crystal & symmetry & case & method & remark & hole mass (harmonic mean over directions) [m_e] \\
\hline
Bi2InSbSe6 & - & sheet & DFT-PBE & - & 0.734 \\
SiGe5N8 & Cc & -2.4% biaxial strain in the (001) plane & DFT-PBE & doubtful & 1.863 \\